Simulation summary

According to r²SCAN, the Sc-Mn-Ru compound Sc3MnRu4 (P4/mmm) has a N(EF) of 0.59 per eV per atom.